Calculated properties

## C at the Σ9 (221)[1-10] symmetric tilt grain boundary in fcc Cu, 1.3 solute atoms per nm²
r²SCAN results
remark: this method missed its lab check
most negative segregation energy among the sites, from the most stable site in bulk Cu (negative = attractive): -0.70 eV